Simulation summary

Formula  Symmetry  Theory  Result
Zr₂TiNiPd₃As₄  Pm, No. 6  r²SCAN  electrons per atom (filled shells, Pd 4d) 9.2; band centre from the Fermi level (filled shells, Pd 4d) -3.88 eV; electrons per atom (filled shells, As 4s) 1.6; band centre from the Fermi level (filled shells, As 4s) -12.10 eV; electrons per atom (filled shells, As 4p) 3.8; band centre from the Fermi level (filled shells, As 4p) -4.18 eV
Y₄RhIn₁₂  Im3̄m, No. 229  r²SCAN  electrons per atom (filled shells, In 5p) 2.0; band centre from the Fermi level (filled shells, In 5p) -3.12 eV
InNbB2O6  Pmn21  r²SCAN  electrons per atom (filled shells, B 2p) 1.0; band centre from the valence band top (filled shells, B 2p) -5.59 eV; electrons per atom (filled shells, O 2p) 4.9; band centre from the valence band top (filled shells, O 2p) -3.74 eV
BaGaPO  P3m1, No. 156  r²SCAN  electrons per atom (filled shells, Ba 5p) 5.9; band centre from the valence band top (filled shells, Ba 5p) -11.88 eV; electrons per atom (filled shells, Ga 4s) 0.9; band centre from the valence band top (filled shells, Ga 4s) -6.28 eV; electrons per atom (filled shells, Ga 4p) 1.6; band centre from the valence band top (filled shells, Ga 4p) -3.89 eV
LaY₂Sn₇  Cmmm, No. 65  r²SCAN  electrons per atom (filled shells, La 5d) 2.6; band centre from the Fermi level (filled shells, La 5d) -2.55 eV; electrons per atom (filled shells, La 4f) 0.2; band centre from the Fermi level (filled shells, La 4f) -1.48 eV; electrons per atom (filled shells, Y 4d) 2.2; band centre from the Fermi level (filled shells, Y 4d) -2.19 eV
YRhSb  Pnma  r²SCAN  electrons per atom (filled shells, Sb 5p) 3.5; band centre from the Fermi level (filled shells, Sb 5p) -3.65 eV
Rb₂AgTaSe₄  Fddd, No. 70  r²SCAN+rVV10  electrons per atom (filled shells, Rb 4p) 6.0; band centre from the valence band top (filled shells, Rb 4p) -10.59 eV; electrons per atom (filled shells, Ag 4d) 9.8; band centre from the valence band top (filled shells, Ag 4d) -3.59 eV; electrons per atom (filled shells, Ta 5d) 3.8; electrons per atom (filled shells, Se 4p) 4.7
Zr2MnSi2  C2/m  r²SCAN  electrons per atom (filled shells, Zr 4d) 3.2; band centre from the Fermi level (filled shells, Zr 4d) -2.20 eV; electrons per atom (filled shells, Mn 3d) 5.8; band centre from the Fermi level (filled shells, Mn 3d) -2.57 eV; electrons per atom (filled shells, Si 3p) 3.1; band centre from the Fermi level (filled shells, Si 3p) -3.48 eV
Rb₂HgCdF₆  Fm3̄m, No. 225  r²SCAN  electrons per atom (filled shells, F 2p) 5.8; band centre from the valence band top (filled shells, F 2p) -2.56 eV
CuAu₅Bi  P4/mmm, No. 123  r²SCAN  electrons per atom (filled shells, Cu 3d) 9.8; band centre from the Fermi level (filled shells, Cu 3d) -2.26 eV; electrons per atom (filled shells, Au 5d) 9.7; band centre from the Fermi level (filled shells, Au 5d) -4.51 eV; electrons per atom (filled shells, Bi 6s) 1.9; band centre from the Fermi level (filled shells, Bi 6s) -11.01 eV
CsK₂YbCr₂O₈  Cm, No. 8  r²SCAN+U  electrons per atom (filled shells, Yb 4f) 13.2; band centre from the Fermi level (filled shells, Yb 4f) -1.54 eV; electrons per atom (filled shells, Cr 3d) 3.9; band centre from the Fermi level (filled shells, Cr 3d) -5.24 eV; electrons per atom (filled shells, O 2p) 4.9; band centre from the Fermi level (filled shells, O 2p) -4.18 eV
Fr₂NaScCl₆  Fm3̄m, No. 225  r²SCAN+rVV10  electrons per atom (filled shells, Sc 3d) 1.5; electrons per atom (filled shells, Cl 3p) 5.6; band centre from the valence band top (filled shells, Cl 3p) -1.10 eV
Rh₅Ge₂As  Pbam, No. 55  r²SCAN  electrons per atom (filled shells, Rh 4d) 8.4; band centre from the Fermi level (filled shells, Rh 4d) -2.83 eV; electrons per atom (filled shells, Ge 4s) 1.4; band centre from the Fermi level (filled shells, Ge 4s) -9.91 eV; electrons per atom (filled shells, Ge 4p) 2.6; band centre from the Fermi level (filled shells, Ge 4p) -4.60 eV
CePt₄Ge₁₂  Im3̄, No. 204  r²SCAN  electrons per atom (filled shells, Ce 5d) 2.0; band centre from the Fermi level (filled shells, Ce 5d) -2.86 eV; electrons per atom (filled shells, Ce 4f) 1.2; band centre from the Fermi level (filled shells, Ce 4f) -0.45 eV; electrons per atom (filled shells, Pt 5d) 8.9; band centre from the Fermi level (filled shells, Pt 5d) -3.88 eV
Zr₃RhAl₃Si₂  P6̄2m, No. 189  r²SCAN  electrons per atom (filled shells, Si 3p) 3.0; band centre from the Fermi level (filled shells, Si 3p) -3.75 eV
TaAsPCl₁₃  Cmc2₁, No. 36  r²SCAN+rVV10  electrons per atom (filled shells, Ta 5d) 3.2; electrons per atom (filled shells, As 4s) 1.8; band centre from the valence band top (filled shells, As 4s) -8.96 eV; electrons per atom (filled shells, As 4p) 2.3; electrons per atom (filled shells, P 3p) 2.5; electrons per atom (filled shells, Cl 3p) 5.3
MnSeS  R3m, No. 160  r²SCAN+rVV10  electrons per atom (filled shells, Mn 3d) 5.3; band centre from the valence band top (filled shells, Mn 3d) -3.78 eV; electrons per atom (filled shells, Se 4p) 4.4; band centre from the valence band top (filled shells, Se 4p) -3.35 eV; electrons per atom (filled shells, S 3p) 4.6; band centre from the valence band top (filled shells, S 3p) -3.50 eV
CrTi₃Te₆  R3̄, No. 148  r²SCAN  electrons per atom (filled shells, Te 5p) 4.5; band centre from the Fermi level (filled shells, Te 5p) -3.24 eV
RaAgO2  P4/mmm  r²SCAN  electrons per atom (filled shells, Ag 4d) 9.4; band centre from the Fermi level (filled shells, Ag 4d) -4.08 eV; electrons per atom (filled shells, O 2p) 5.2; band centre from the Fermi level (filled shells, O 2p) -2.09 eV
Mg₂Ag₃Zn  Cmmm, No. 65  r²SCAN  electrons per atom (filled shells, Ag 4d) 9.9; band centre from the Fermi level (filled shells, Ag 4d) -5.39 eV; electrons per atom (filled shells, Zn 3d) 10; band centre from the Fermi level (filled shells, Zn 3d) -7.71 eV
C₁₄H₁₄N₂O₂S₂  P1̄, No. 2  r²SCAN+rVV10  electrons per atom (filled shells, N 2p) 3.7; band centre from the valence band top (filled shells, N 2p) -6.04 eV; electrons per atom (filled shells, S 3p) 2.9; band centre from the valence band top (filled shells, S 3p) -2.71 eV
C₂₈H₂₆CuN₄O₁₀  P1̄, No. 2  r²SCAN+rVV10  electrons per atom (filled shells, C 2p) 2.5; band centre from the valence band top (filled shells, C 2p) -5.39 eV; electrons per atom (filled shells, O 2p) 4.7; band centre from the valence band top (filled shells, O 2p) -3.77 eV
V₃Cr₂B₆  Cmmm, No. 65  r²SCAN  electrons per atom (filled shells, V 3d) 3.9; band centre from the Fermi level (filled shells, V 3d) -3.05 eV; electrons per atom (filled shells, Cr 3d) 5.2; band centre from the Fermi level (filled shells, Cr 3d) -2.85 eV; electrons per atom (filled shells, B 2p) 2.6; band centre from the Fermi level (filled shells, B 2p) -5.46 eV
5H-CaAlSi  -  r²SCAN  electrons per atom (filled shells, Al 3p) 2.5; band centre from the Fermi level (filled shells, Al 3p) -3.55 eV; electrons per atom (filled shells, Si 3p) 3.5; band centre from the Fermi level (filled shells, Si 3p) -3.10 eV
Zr₃RuN  Cmcm, No. 63  r²SCAN  electrons per atom (filled shells, Zr 4d) 2.8; band centre from the Fermi level (filled shells, Zr 4d) -2.26 eV; electrons per atom (filled shells, Ru 4d) 7.3; band centre from the Fermi level (filled shells, Ru 4d) -2.41 eV; electrons per atom (filled shells, N 2p) 4.1; band centre from the Fermi level (filled shells, N 2p) -4.72 eV
Ga6Al5  C2/m  r²SCAN  electrons per atom (filled shells, Ga 4s) 1.2; band centre from the Fermi level (filled shells, Ga 4s) -5.65 eV; electrons per atom (filled shells, Ga 4p) 1.9; band centre from the Fermi level (filled shells, Ga 4p) -4.06 eV; electrons per atom (filled shells, Al 3p) 1.9; band centre from the Fermi level (filled shells, Al 3p) -4.64 eV
SrMgF4  I41/a  r²SCAN  electrons per atom (filled shells, F 2p) 5.8; band centre from the valence band top (filled shells, F 2p) -0.97 eV
Nb₁₂CuSn₃  Pmmm, No. 47  r²SCAN  electrons per atom (filled shells, Sn 5p) 2.8; band centre from the Fermi level (filled shells, Sn 5p) -3.31 eV
PbUSiO₆·H₂O  P2₁/c, No. 14  r²SCAN  electrons per atom (filled shells, Pb 6s) 1.9; band centre from the valence band top (filled shells, Pb 6s) -5.02 eV; electrons per atom (filled shells, Pb 6p) 0.8; band centre from the valence band top (filled shells, Pb 6p) -2.99 eV; electrons per atom (filled shells, U 6d) 1.7; band centre from the valence band top (filled shells, U 6d) -3.69 eV
Th₄GeAsTe₂  P2/m, No. 10  r²SCAN+rVV10  electrons per atom (filled shells, Th 6d) 2.8; electrons per atom (filled shells, Th 5f) 0.5; band centre from the Fermi level (filled shells, Th 5f) -1.86 eV; electrons per atom (filled shells, Ge 4s) 1.2; band centre from the Fermi level (filled shells, Ge 4s) -8.49 eV; electrons per atom (filled shells, Ge 4p) 2.9
PaNpVO₆  P3̄1c, No. 163  r²SCAN+U  electrons per atom (filled shells, Pa 6d) 1.6; band centre from the valence band top (filled shells, Pa 6d) -4.90 eV; electrons per atom (filled shells, Pa 5f) 1.5; band centre from the valence band top (filled shells, Pa 5f) -3.37 eV; electrons per atom (filled shells, Np 6d) 1.3; band centre from the valence band top (filled shells, Np 6d) -4.62 eV
Li₂Fe₃PtO₈  R3̄m, No. 166  r²SCAN+U  electrons per atom (filled shells, Fe 3d) 5.6; band centre from the Fermi level (filled shells, Fe 3d) -6.14 eV; electrons per atom (filled shells, Pt 5d) 7.5; band centre from the Fermi level (filled shells, Pt 5d) -3.94 eV; electrons per atom (filled shells, O 2p) 5.1; band centre from the Fermi level (filled shells, O 2p) -3.32 eV